When an O atom (bonded to 3 Ga at 1.86 to 1.98 Å) in amorphous Ga-Zn-O with Ga:Zn = 5:1 (quenched, defect-free, sample ID 3) is calculated with r2SCAN with semicore states (remark: such values missed their lab check; a learned potential made the glass; the sign means little, as η is near 1), the ¹⁷O quadrupolar coupling constant C_Q is -5.06 MHz.

When an O atom (bonded to 2 In and 1 Ga at 1.85 to 2.13 Å) (the higher in coupling of 2 such) in amorphous In-Ga oxide (In:Ga = 1:1) (defect-free, quenched sample 8) is calculated with r2SCAN with semicore states (remark: such values missed their lab check; a learned potential made the glass), the ¹⁷O quadrupolar coupling constant C_Q is 5.12 MHz.

We ran r²SCAN on an O atom (bonded to 1 Ga and 3 Zn; to 1 Ga and 2 Zn without the defect; 3.02 Å from the defect) at an O vacancy holding two H (charge 0; as two H on metals; the missing O was bonded to 2 Ga and 1 Zn; nearest metals Ga at 1.7 Å, Ga at 2.9 Å, Ga at 3.1 Å, Zn at 3.6 Å and Ga at 3.7 Å) in amorphous Ga-Zn-O with Ga:Zn = 1:1 (remark: such values missed their lab check; a learned potential made the glass; includes a lasting rearrangement of the glass) and found that its ¹⁷O quadrupolar coupling constant C_Q is 3.14 MHz and its quadrupole asymmetry parameter η is 0.70.

We ran HSE06 on r2SCAN geometries on an O atom (bonded to 2 In and 1 Ga; 2.96 Å from the defect) at interstitial H (charge +1; as a hydroxyl; nearest metals Zn at 2.4 Å, Ga at 2.5 Å, In at 2.6 Å, In at 2.8 Å and In at 2.9 Å) in amorphous oxide with a metal composition of In:Ga:Zn = 4:1:1 (remark: such values missed their lab check; a learned potential made the glass) and found that its ¹⁷O quadrupolar coupling constant C_Q is 6.26 MHz.

We ran HSE06 on r2SCAN geometries on an O atom (bonded to 2 In and 1 Zn; 3.37 Å from the defect) at an O vacancy with one H 3.7 Å away (charge -1; as H on metal; the missing O was bonded to 1 In and 2 Zn; the metals nearest to the vacant site are Zn at 1.7 Å, In at 1.8 Å, Zn at 1.8 Å, Zn at 3.0 Å and In at 3.4 Å) in amorphous In-Zn-O with In:Zn = 2:1 (remark: such values missed their lab check; a learned potential made the glass; it may ionize in a larger cell; metals trap two of the electrons, and in HSE06 such forms are almost never as stable as charge +1) and found that its ¹⁷O quadrupolar coupling constant C_Q is 2.46 MHz.

When an O atom (bonded to 2 Ga and 1 Zn; 3.22 Å from the defect) at interstitial H (charge -1; as a hydroxyl; nearest metals Ga at 2.5 Å, Zn at 2.5 Å, Ga at 2.5 Å, Ga at 2.7 Å and Ga at 2.8 Å) in amorphous Ga-Zn oxide (Ga:Zn = 2:1) is calculated with r²SCAN (remark: such values missed their lab check; a learned potential made the glass; metals trap two of the electrons), the ¹⁷O quadrupolar coupling constant C_Q is 5.44 MHz and the quadrupole asymmetry parameter η is 0.10.

When an O atom (bonded to 3 In; 3.01 Å from the defect) at an O vacancy with one H 2.3 Å away (charge -1; as H on metal; the missing O was bonded to 2 In and 2 Zn; the metals nearest to the vacant site are Zn at 1.6 Å, In at 1.8 Å, Zn at 1.9 Å, In at 2.3 Å and Ga at 3.4 Å) in amorphous InGaZnO<sub>4</sub> quenched at 270 K/ps is calculated with HSE06 on r2SCAN geometries (remark: such values missed their lab check; a learned potential made the glass; it may ionize in a larger cell; metals trap two of the electrons, and in HSE06 such forms are almost never as stable as charge +1), the ¹⁷O quadrupolar coupling constant C_Q is 6.61 MHz.

When an O atom (bonded to 3 In and 1 Ga; 3.90 Å from the defect) at an O vacancy holding two H (charge +2; as one H on metal and a hydroxyl; the missing O was bonded to 2 In and 1 Ga; nearest metals Ga at 1.8 Å, In at 2.1 Å, In at 2.5 Å, Ga at 2.9 Å and Zn at 3.1 Å) in amorphous oxide with a metal composition of In:Ga:Zn = 2:3:1 is calculated with LAK on r2SCAN geometries (remark: such values missed their lab check; a learned potential made the glass), the ¹⁷O quadrupolar coupling constant C_Q is -0.96 MHz.

When an O atom (bonded to 1 In, 1 Ga and 2 Zn; 3.53 Å from the defect) at an O vacancy (charge 0; the missing O was bonded to 1 Ga and 3 Zn; nearest metals Zn at 1.7 Å, Zn at 1.7 Å, Zn at 1.9 Å, Ga at 2.1 Å and Ga at 3.3 Å) in amorphous oxide with a metal composition of In:Ga:Zn = 1:3:6 is calculated with LAK on r2SCAN geometries (remark: such values missed their lab check; a learned potential made the glass), the ¹⁷O quadrupolar coupling constant C_Q is 3.17 MHz.

We ran HSE06 on r2SCAN geometries on an O atom (bonded to 1 In and 3 Zn; 3.14 Å from the defect) at an O vacancy (charge 0; the missing O was bonded to 4 Zn; nearest metals Zn at 1.6 Å, Zn at 1.7 Å, Zn at 1.8 Å, Zn at 2.4 Å and Zn at 3.4 Å) in amorphous In-Zn oxide (In:Zn = 1:2) (remark: such values missed their lab check; a learned potential made the glass) and found that its ¹⁷O quadrupolar coupling constant C_Q is -1.50 MHz.

When an O atom (bonded to 1 In and 3 Ga; to 1 In and 2 Ga without the defect; 3.96 Å from the defect) at interstitial H (charge -1; as H on metal; nearest metals Ga at 1.5 Å, Ga at 2.6 Å, Ga at 2.7 Å, In at 2.8 Å and Ga at 3.1 Å) in amorphous In-Ga oxide (In:Ga = 1:5) is calculated with LAK on r2SCAN geometries (remark: such values missed their lab check; a learned potential made the glass; usually not the lowest form at this charge; includes a lasting rearrangement of the glass; the sign means little, as η is near 1), the ¹⁷O quadrupolar coupling constant C_Q is -2.88 MHz.

When an O atom (bonded to 3 In and 1 Ga; 2.67 Å from the defect) at interstitial H (charge -1; as H on metal; nearest metals Ga at 1.6 Å, Ga at 2.7 Å, Zn at 2.7 Å, Zn at 3.0 Å and Zn at 3.3 Å) in amorphous In-Ga-Zn oxide (In:Ga:Zn = 1:2:1) is calculated with LAK on r2SCAN geometries (remark: such values missed their lab check; a learned potential made the glass; usually not the lowest form at this charge), the ¹⁷O quadrupolar coupling constant C_Q is 2.75 MHz.

When an O atom (bonded to 1 In, 1 Ga and 2 Zn; 3.21 Å from the defect) at interstitial H (charge +1; as a hydroxyl; nearest metals Zn at 2.4 Å, Zn at 2.5 Å, In at 2.5 Å, Ga at 2.7 Å and In at 2.7 Å) in amorphous oxide with a metal composition of In:Ga:Zn = 2:1:3 is calculated with r²SCAN (remark: such values missed their lab check; a learned potential made the glass; includes a lasting rearrangement of the glass), the ¹⁷O quadrupolar coupling constant C_Q is 1.66 MHz and the quadrupole asymmetry parameter η is 0.67.

When an O atom (bonded to 3 In and 1 Zn; 3.78 Å from the defect) at interstitial H (charge -1; as H on metal; nearest metals Zn at 1.6 Å, In at 1.9 Å, In at 2.3 Å, Zn at 3.0 Å and Zn at 3.5 Å) in amorphous oxide with a metal composition of In:Ga:Zn = 3:1:1 is calculated with LAK on r2SCAN geometries (remark: such values missed their lab check; a learned potential made the glass; usually not the lowest form at this charge), the ¹⁷O quadrupolar coupling constant C_Q is -1.56 MHz.

When an O atom (bonded to 1 In, 1 Ga and 1 Zn; 1.68 Å from the defect) at interstitial H (charge +1; as a hydroxyl; nearest metals Ga at 2.3 Å, In at 2.5 Å, Ga at 2.8 Å, In at 2.9 Å and Zn at 3.0 Å) in amorphous oxide with a metal composition of In:Ga:Zn = 5:1:3 is calculated with HSE06 on r2SCAN geometries (remark: such values missed their lab check; a learned potential made the glass; includes a lasting rearrangement of the glass), the ¹⁷O quadrupolar coupling constant C_Q is 3.02 MHz.

We ran LAK on r2SCAN geometries on an O atom (bonded to 1 In, 1 Ga and 2 Zn; 3.07 Å from the defect) at an O vacancy (charge +2; the missing O was bonded to 1 In, 1 Ga and 2 Zn; nearest metals Ga at 2.0 Å, Zn at 2.1 Å, Zn at 2.5 Å, In at 2.7 Å and Ga at 3.5 Å) in amorphous oxide with a metal composition of In:Ga:Zn = 1:3:2 (remark: such values missed their lab check; a learned potential made the glass; includes a lasting rearrangement of the glass) and found that its ¹⁷O quadrupolar coupling constant C_Q is 2.04 MHz.